Calculated properties

rhombohedral ZrMoSi₂ (R3̄m, #166) | PBE | resistivity times mean free path, ρλ (mean over directions) 15.40 10⁻¹⁶ Ω m² | resistivity times mean free path, ρλ (in the basal plane) 11.97 10⁻¹⁶ Ω m² | resistivity times mean free path, ρλ (along c) 36.05 10⁻¹⁶ Ω m² | Poisson's ratio (Hill average) 0.361 | longitudinal speed of sound in a polycrystal 5.854 km/s | transverse speed of sound in a polycrystal 2.732 km/s
tetragonal Hf₂CrCN₂ (I4/mmm, #139) | PBEsol (remark: not the ground state) | resistivity times mean free path, ρλ (mean over directions) 11.79 10⁻¹⁶ Ω m² | resistivity times mean free path, ρλ (in the basal plane) 9.469 10⁻¹⁶ Ω m² | resistivity times mean free path, ρλ (along c) 23.07 10⁻¹⁶ Ω m²
trigonal CoRhNiAl₃ (P3m1, #156), in the unit cell of IrRhNiAl₃ | PBEsol | resistivity times mean free path, ρλ (mean over directions) 10.16 10⁻¹⁶ Ω m² | resistivity times mean free path, ρλ (in the basal plane) 10.05 10⁻¹⁶ Ω m² | resistivity times mean free path, ρλ (along c) 10.40 10⁻¹⁶ Ω m²
RhNiAl2 (P4/mmm) | PBE | resistivity times mean free path, ρλ (mean over directions) 11.17 10⁻¹⁶ Ω m² | resistivity times mean free path, ρλ (in the basal plane) 11.78 10⁻¹⁶ Ω m² | resistivity times mean free path, ρλ (along c) 10.13 10⁻¹⁶ Ω m² | Poisson's ratio (Hill average) 0.306 | longitudinal speed of sound in a polycrystal 6.332 km/s | transverse speed of sound in a polycrystal 3.346 km/s
tetragonal TaRuCo₂ (P4/mmm, #123) | PBE | resistivity times mean free path, ρλ (mean over directions) 6.743 10⁻¹⁶ Ω m² | resistivity times mean free path, ρλ (in the basal plane) 7.345 10⁻¹⁶ Ω m² | resistivity times mean free path, ρλ (along c) 5.793 10⁻¹⁶ Ω m² | Poisson's ratio (Hill average) 0.286 | longitudinal speed of sound in a polycrystal 5.768 km/s | transverse speed of sound in a polycrystal 3.157 km/s
trigonal CoNiGe (P3m1, #156) | PBE | resistivity times mean free path, ρλ (mean over directions) 11.40 10⁻¹⁶ Ω m² | resistivity times mean free path, ρλ (in the basal plane) 9.685 10⁻¹⁶ Ω m² | resistivity times mean free path, ρλ (along c) 17.64 10⁻¹⁶ Ω m²
cubic PtIn₄ (Im3̄m, #229) | PBEsol | resistivity times mean free path, ρλ (mean over directions) 9.038 10⁻¹⁶ Ω m² | Poisson's ratio (Hill average) 0.302 | longitudinal speed of sound in a polycrystal 3.581 km/s | transverse speed of sound in a polycrystal 1.907 km/s | elastic Debye temperature 217.7 K
tetragonal Pb₂CuIn (P4/mmm, #123) | PBEsol | resistivity times mean free path, ρλ (mean over directions) 9.483 10⁻¹⁶ Ω m² | resistivity times mean free path, ρλ (in the basal plane) 9.776 10⁻¹⁶ Ω m² | resistivity times mean free path, ρλ (along c) 8.947 10⁻¹⁶ Ω m² | Poisson's ratio (Hill average) 0.421 | longitudinal speed of sound in a polycrystal 2.599 km/s | transverse speed of sound in a polycrystal 0.961 km/s